Simulation summary

With RPBE//r2SCAN+rVV10, we obtain for the reaction O-H* + Ti(OMe)4 → O-Ti(OMe)3* + MeOH (first ligand exchange) on (101) face of α-cristobalite (SiO2) bearing 4.9 single silanols (≡Si–OH) per square nanometre (lateral cell size 1.63 nm²) (remark: r2SCAN+rVV10 missed its lab check on barriers) an activation barrier (from the adsorbed state) of 0.08 eV, a transition-state energy (relative to the separated reactants) of 0.64 eV, a reverse barrier (from the adsorbed products) of 0.53 eV and an overall barrier (largest rise from any state to a later one, desorption included) of 0.64 eV.